crystal; space group; theory; remark; mixing energy relative to PdCu and PtCu in the Pm3̄m structure [meV per atom]
Cu4 Pd3 Pt1; Im3̄m; HSE12s; doubtful: it includes the strain energy of another functional's geometry; -4.912